Compound, Case, Functional, Remark, Result
bare (111)-oriented Cu2O surface, "ordered monolayer of the amine C6H7N (R-NH2 → RNH2*, R = phenyl)", r2SCAN+rVV10 on rev-vdW-DF2 geometries, "this kind of calculation missed its lab check; a non-stoichiometric surface may be more stable; at one density or more, not every molecule is bonded to the surface; at one density or more, includes a rearrangement of the surface", packing density with the lower energy per molecule (3.23 vs. 4.84) 3.23 molecules/nm²
(100) face of bare copper, "ordered monolayer of the carboxylic acid C19H38O2 (R-COOH → RCOO* + ½ H2, R = octadecyl)", r2SCAN+rVV10 on rev-vdW-DF2 geometries, this kind of calculation missed its lab check, "energetically most favorable coverage on a per-molecule basis (out of 3.94, 4.51 and 5.26) 3.94 molecules/nm²"
"hydroxyl-terminated α-Al2O3(0001) (bridging OH, 15.3 nm⁻²)", "ordered monolayer of the silanetriol C10H7F17O3Si (O-H* + R-Si(OH)3 → O-Si(OH)2R* + H2O, R = 1H,1H,2H,2H-perfluorodecyl)", optB88-vdW on rev-vdW-DF2 geometries, this kind of calculation missed its lab check; the silanes aren't cross-linked, packing density with the lower energy per molecule (2.56 vs. 3.41) 2.56 molecules/nm²
(110) face of bare tungsten, "ordered monolayer of the sulfonic acid C6H6O3S (R-SO3H → RSO3* + ½ H2, R = phenyl)", optB88-vdW on rev-vdW-DF2 geometries, this kind of calculation missed its lab check, "energetically most favorable coverage on a per-molecule basis (out of 3.54, 4.04 and 4.72) 4.72 molecules/nm²"